First-principles data

LuTaN2O (space group Fmmm); DFT-PBEsol (remark: doubtful); m_e*: 0.41 m_e
SrZnSi (space group P6_3/mmc), Ge dopant on a Si site (GeSi), 1 of 8 replaced; DFT-r2SCAN; lattice parameter a: 4.282 angstrom; unit-cell edge length c: 9.032 angstrom; average nearest-neighbor distance at the 3-coordinate dopant site: 2.506 angstrom; volumetric strain based on volume per atom: 0.307 %
ScPtGe (space group Pnma), (0 0 1)-oriented surface, film thickness 14.8 Å; WC (remark: doubtful); mean density of states in a window of roughly ±0.2 eV centred on E_F: 0.499 states/eV per atom
Zr4NiAg (space group P4/mcc), (1 0 1)-oriented surface, film thickness 4.1 Å; DFT-r2SCAN; electron work function: 3.56 eV
BaPdGe (space group P2_13), (1 1 0)-oriented surface, film thickness 14.3 Å; DFT-HSE06; mean density of states in a window of roughly ±0.2 eV centred on E_F: 0.265 states/eV per atom
Ti6GaSn2 (space group P31m), neutral Sn-on-Ti antisite (SnTi) (11-fold site), 27-atom supercell; DFT-PBEsol; mean density of states in a window of roughly ±0.4 eV centred on E_F: 0.917 states/eV per atom
AlB7P6As2 (space group P3m1), neutral vacancy on the P sublattice (VP) (site 3 of 6), 48-atom supercell; DFT-r2SCAN; mean outward NN displacement Δr around the defect: 0.247 angstrom; max. displacement of host atoms: 0.295 angstrom
V6AlN (space group R-3); DFT-PBEsol; average volume per atom: 12.4 Å³/atom
BeZnGe2N4 (space group I-4), Sn substituting for Ge (site 2 of 2), 1 in 10; DFT-r2SCAN; substitution energy E_sub: 1.15 eV
Ba2MgB2S6 (space group C2/m); DFT-PBEsol (remark: without LO-TO splitting); ω_max(Γ): 844 cm^-1
SnSeTe (space group C2/m); rMGGAC; computed energy gap: 0.00 eV
ZrNbCGe (space group P-3m1), neutral Nb-on-Ge antisite, 32-atom cell; DFT-HSE06; mean density of states in a window of roughly ±0.4 eV centred on E_F: 0.354 states/eV per atom
MgAl2GeN4 (space group Pm), neutral native Ge interstitial (Ge_i), 32 atoms per supercell, pure elements as reference; DFT-PBEsol; E_f: 7.57 eV
AcLaTl2Te4 (space group P2/m); SevenNet-l3i5 (machine-learned potential); B_0: 26 GPa
CaWO4 (space group C2/c), V substituting for W, 1 in 4; DFT-r2SCAN (remark: doubtful); substitution energy E_sub: 1.89 eV
Y2IrNi (space group P2_1/m), (1 0 0)-oriented surface, film thickness 10.4 Å; DFT-r2SCAN; electron work function: 2.82 eV
TaRhNiZn (space group I-4m2), (1 0 0)-oriented surface, film thickness 5.8 Å; HISS; electron work function: 4.47 eV
Bi2O2Se (space group I4/mmm), Ga substituting for Bi, 1 in 10; DFT-HSE06; computed largest energy gap near the Fermi level: 1.259 eV; computed energy separation between the highest filled and lowest empty states: 1.259 eV
VAgGa (space group P4/nmm), Mo dopant on a vanadium site (Mo_V), 1 of 8 replaced; DFT-PBEsol; mean density of states in a window of roughly ±0.4 eV centred on E_F: 0.477 states/eV per atom
CdMg5O6 (space group Cm); DFT-PBEsol (remark: doubtful); m_h* (harmonic average over directions): 2.414 m_e
AgAs2 (space group P2_1/c), (0 0 1)-oriented surface, film thickness 11.6 Å; DFT-HSE06 (remark: doubtful: it includes the strain energy of another functional's geometry); surface formation energy: 0.79 J/m^2
ZrTa3C4 (space group I4/mmm), neutral vacancy on the Ta sublattice (VTa) (site 1 of 2), 40-atom supercell; DFT-r2SCAN; mean density of states in a window of roughly ±0.4 eV centred on E_F: 0.244 states/eV per atom
Sc3Ti5N8 (space group R-3m), neutral vacancy on the N sublattice (VN) (next to 3 Sc and 3 Ti), 32-atom supercell; r²SCAN+rVV10; mean density of states in a window of roughly ±0.4 eV centred on E_F: 0.358 states/eV per atom
Mg2Pt3Ga2 (space group R-3m), neutral Ga interstitial, 28-atom cell; DFT-PBEsol; mean density of states in a window of roughly ±0.4 eV centred on E_F: 0.217 states/eV per atom
AgSbS (space group Pnma); DFT-HSE06; computed largest energy gap near the Fermi level: 0.897 eV; computed energy separation between the highest filled and lowest empty states: 0.897 eV
MnRuNiGa (space group F-43m), (110) surface, 4.1 Å film; DFT-PBEsol; net magnetization: 0.86 μB/atom
TaB (space group Cmcm), Ti dopant on a Ta site (TiTa), 1 of 14 replaced; r²SCAN+SOC; mean density of states in a window of roughly ±0.4 eV centred on E_F: 0.173 states/eV per atom
trigonal GeSb4Te7; DFT (LDA); computed largest energy gap near the Fermi level: 0.273 eV; computed energy separation between the highest filled and lowest empty states: 0.273 eV; vs observed: GeSb4Te7 (amorphous): optical gap 0.5 eV (film, optical transmission)
geikielite (MgTiO3), Ir dopant on a Ti site (IrTi), 1 of 8 replaced; DFT-HSE06; computed largest energy gap near the Fermi level: 1.788 eV; computed energy separation between the highest filled and lowest empty states: 1.689 eV; net spin magnetic moment per cell: 1 μ_B; maximum local spin moment: 0.721 μ_B; vs observed: undoped MgTiO3 (geikielite, R-3): band gap 3.7 eV
ordered Ga0.5Al0.5BP2 (space group Cm), (0 1 0)-oriented surface, film thickness 5.2 Å; BEEF-vdW; conduction band minimum below the vacuum level: 5.67 eV
NaGaGeS4 (space group I-4), Fe dopant on a Ge site (FeGe), 1 of 4 replaced; TASK; net spin magnetic moment per cell: 4 μ_B; maximum local spin moment: 3.376 μ_B
VMo6 (space group R-3m), (0001)-oriented surface, film thickness 6.3 Å; SCAN+rVV10 (remark: doubtful: it includes the strain energy of another functional's geometry); surface formation energy: 3.55 J/m^2